DFT results

PBEsol gives GaCr (space group P21, no. 4) (remark: doubtful: it relaxed to a cell whose proportions differ from the given one's by over 8%) a formation enthalpy of 0.04 eV per atom.